r2SCAN run on a-In–Ga–Zn–O with cation ratio In:Ga:Zn = 1:3:6, Zn atom (bonded to 4 O; 3.66 Å from the defect) at an O vacancy holding one H (charge -1; as H on metal; the missing O was bonded to 1 Ga and 3 Zn; nearest metals Zn at 1.5 Å, Ga at 1.7 Å, Zn at 2.0 Å, Zn at 2.3 Å and Ga at 3.4 Å) (remark: such values missed their lab check; a learned potential made the glass; metals trap two of the electrons, and in HSE06 such forms are almost never as stable as charge +1; the sign means little, as η is near 1) finished: quadrupole coupling C_Q of ⁶⁷Zn = 20.9 MHz, field-gradient asymmetry η = 0.95
r2SCAN+rVV10 run on initially clean α-Al₂O₃(1-102) after 1:2 replacement of oxygen by fluorine (6.6 O nm⁻² replaced), reaction O(surface) + F2(g) → 2 F(surface) + 1/2 O2(g), 1.22 nm² cell (remark: not checked against measurements; a rebuilt layer, which a real surface needn't reach) finished: mean reaction energy (from zero up to this coverage) = -5.39 eV
r2SCAN+rVV10 run on a-SiO₂ with 4.1 F/nm², etch step (*O)SiF3 + Cl(g) → *O• + SiClF3(g) (Cl• breaking the last Si-O back bond, from the Si side; once the site has reacted with 1 HF), at a site where one Si atom starts bonded to F at 1.56, F at 1.56, F at 1.57, O at 1.60 Å, 1.45 nm² cell (remark: one patch of a glass that a learned potential made; one site of one small amorphous model; the surface is metastable, as it has a lower form; without the halogen atom's spin-orbit coupling) finished: zero-point correction to the transition-state energy (relative to the separated reactants) = -0.01 eV, zero-point correction to the adsorption energy before reaction = 0.01 eV, zero-point correction to the reaction energy (from the separated reactants to the separated products) = -0.04 eV
DD-PBE0 on HSE06 geometries run on cubic BN, vanadium on the boron site, charge +1, spin 1/2, about D2d symmetry, nucleus: B with 4 N at 1.54 to 1.57 Å, 2.62 Å from the atom with the most spin, mean of 4 alike finished: isotropic ¹¹B hyperfine coupling a = -0.10 MHz, axial ¹¹B hyperfine coupling b (A∥ = a + 2b) = 1.29 MHz, quadrupole coupling eQVzz/h of ¹¹B = 0.58 MHz, net spin on the atom (in its Voronoi cell) = 0.000 electrons
HSE06 run on In_i near the a-Al₂O₃/a-InGaZn₄O₇ interface, 4.6 Å into the amorphous Al2O3 from interface 1, bonded to 5 O at charge +3, bonded to 1 Al + 3 O at charge +1, Fermi level at the VBM of amorphous InGaZn4O7, against tetragonal In (remark: one site in one model; not converged with the cell's size; a hybrid's energy for a metal is a doubtful reference; not checked against measurements) finished: formation energy (charge +2) = -2.91 eV
LC-ωPBE-D3(BJ)/SMD//B3LYP-D4 run on breaking of the Si–O bond in the SiO₂ model compound Si(OSiH₃)(OH)₂-OH by HF combined with HCl under aqueous conditions, 3 further explicit waters, etchant at 1 mol/L, its parts already together, associative path (remark: this method missed its lab check; the change with temperature is unreliable) finished: log10 of the Eyring rate per bond in s⁻¹ (80 °C, 1 mol/L of preassociated etchant) = 2.3
HSE06 run on interstitial H near the interface of HfSiO4 on Si(001), 0.2 Å into the amorphous HfSiO4 from interface 2, the lower (001) face of Si against HfSiO4, bonded to 1 O at charge +1, bonded to 1 Si at charge -1 (remark: one site in one model; its depth differs with its charge; this method missed its lab check) finished: transition level above valence band of Si (+1/0) = 0.65 eV, transition level below conduction band of Si (+1/0) = 0.47 eV, transition level above valence band of amorphous HfSiO4 (+1/0) = 3.99 eV, transition level below conduction band of amorphous HfSiO4 (+1/0) = 1.91 eV
HSE06 run on ordered Ga₀.₇₅Al₀.₂₅P [P-43m, cubic], cobalt on the aluminum site (Co_Al), an ordered alloy, with the pure elements as reservoirs (remark: a hybrid suits this metal reservoir poorly; not checked against measurements) finished: formation energy with Fermi level in mid gap = 0.98 eV, most stable charge with Fermi level in mid gap = -1 e, formation energy with Fermi level at valence band top (charge 0) = 1.82 eV, formation energy with Fermi level at valence band top (charge -1) = 2.12 eV